When spinel CdIn2O4 (space group Fd-3m) is calculated with r2SCAN, the wavenumber of the most intense infrared band is 359 cm⁻¹, the band strength A of the most intense IR absorption is 3446 km/mol, the infrared intensity sum is 4149 km/mol and the maximum polar-mode LO frequency ω$_{LO}$ is 564 cm⁻¹.
We ran r2SCAN on Ge3Sb4O12 (space group I-43d) and found that its wavenumber of the most intense infrared band is 746 cm⁻¹, its band strength A of the most intense IR absorption is 6159 km/mol, its infrared intensity sum is 16595 km/mol and its maximum polar-mode LO frequency ω$_{LO}$ is 856 cm⁻¹.
When Ga6 La4 O15 (space group Ima2) is calculated with r2SCAN, the wavenumber of the most intense infrared band is 460 cm⁻¹, the band strength A of the most intense IR absorption is 1672 km/mol, the infrared intensity sum is 17572 km/mol and the maximum polar-mode LO frequency ω$_{LO}$ is 761 cm⁻¹.
We ran r2SCAN on Mg2B2O5 (space group P-1) and found that its wavenumber of the most intense infrared band is 1418 cm⁻¹, its band strength A of the most intense IR absorption is 1681 km/mol, its infrared intensity sum is 6832 km/mol and its maximum polar-mode LO frequency ω$_{LO}$ is 1571 cm⁻¹.
We ran r2SCAN on Bi2 O10 Se1 Te2 (space group C2/c) and found that its wavenumber of the most intense infrared band is 601 cm⁻¹, its band strength A of the most intense IR absorption is 2048 km/mol, its infrared intensity sum is 11998 km/mol and its maximum polar-mode LO frequency ω$_{LO}$ is 895 cm⁻¹.
We ran r2SCAN+U and HSE06 on Cr1 O3 Ti1 (space group P1) and found that its wavenumber of the most intense infrared band is 479 cm⁻¹, its band strength A of the most intense IR absorption is 1433 km/mol, its infrared intensity sum is 4917 km/mol and its maximum polar-mode LO frequency ω$_{LO}$ is 734 cm⁻¹.
We ran r2SCAN and HSE06 on Ca1 Ir1 O6 Sr2 (space group P2$_{1}$/c) and found that its wavenumber of the most intense infrared band is 595 cm⁻¹, its band strength A of the most intense IR absorption is 1674 km/mol, its infrared intensity sum is 9797 km/mol and its maximum polar-mode LO frequency ω$_{LO}$ is 734 cm⁻¹.
We ran r2SCAN on tetragonal ZrOS (space group P4/nmm) and found that its wavenumber of the most intense infrared band is 378 cm⁻¹, its band strength A of the most intense IR absorption is 1279 km/mol, its infrared intensity sum is 3110 km/mol and its maximum polar-mode LO frequency ω$_{LO}$ is 642 cm⁻¹.
When InS (indium monosulfide) (space group R3m) is calculated with r2SCAN, the wavenumber of the most intense infrared band is 127 cm⁻¹, the band strength A of the most intense IR absorption is 486 km/mol, the infrared intensity sum is 1199 km/mol and the maximum polar-mode LO frequency ω$_{LO}$ is 283 cm⁻¹.
We ran r2SCAN+rVV10 and r2SCAN on Ba2 Ca1 Se3 (space group P$\bar{3}$m1) and found that its wavenumber of the most intense infrared band is 150 cm⁻¹, its band strength A of the most intense IR absorption is 596 km/mol, its infrared intensity sum is 1377 km/mol and its maximum polar-mode LO frequency ω$_{LO}$ is 233 cm⁻¹.
When CdZnO2 (space group Cmc21) is calculated with r2SCAN, the wavenumber of the most intense infrared band is 326 cm⁻¹, the band strength A of the most intense IR absorption is 664 km/mol, the infrared intensity sum is 2256 km/mol and the maximum polar-mode LO frequency ω$_{LO}$ is 544 cm⁻¹.
We ran r2SCAN+rVV10 and r2SCAN on Tl$_{2}$CS$_{3}$ (thallium(I) trithiocarbonate) (space group C2/c) and found that its wavenumber of the most intense infrared band is 887 cm⁻¹, its band strength A of the most intense IR absorption is 836 km/mol, its infrared intensity sum is 2309 km/mol and its maximum polar-mode LO frequency ω$_{LO}$ is 919 cm⁻¹.
When BaNd2O4 (space group Pnma) is calculated with r2SCAN, the wavenumber of the most intense infrared band is 218 cm⁻¹, the band strength A of the most intense IR absorption is 1985 km/mol, the infrared intensity sum is 6081 km/mol and the maximum polar-mode LO frequency ω$_{LO}$ is 569 cm⁻¹.
When Ag1 Al1 In4 Te8 (space group P$\bar{4}$2m) is calculated with r2SCAN+rVV10 and r2SCAN, the wavenumber of the most intense infrared band is 312 cm⁻¹, the band strength A of the most intense IR absorption is 428 km/mol, the infrared intensity sum is 2170 km/mol and the maximum polar-mode LO frequency ω$_{LO}$ is 317 cm⁻¹.
We ran r2SCAN on Ba2 O11 P2 Te1 Zn2 (space group P2$_{1}$/c) and found that its wavenumber of the most intense infrared band is 1060 cm⁻¹, its band strength A of the most intense IR absorption is 1098 km/mol, its infrared intensity sum is 10316 km/mol and its maximum polar-mode LO frequency ω$_{LO}$ is 1115 cm⁻¹.
When Ba3 Mo1 O9 Y2 (space group C2/c) is calculated with r2SCAN, the wavenumber of the most intense infrared band is 523 cm⁻¹, the band strength A of the most intense IR absorption is 2272 km/mol, the infrared intensity sum is 18300 km/mol and the maximum polar-mode LO frequency ω$_{LO}$ is 737 cm⁻¹.